crystal  symmetry  theory  calculated E_gap [eV]
trigonal In3Pt2  P-3m1  MS0  0.00
monoclinic Mg5SrO6  C2/m  TASK  6.60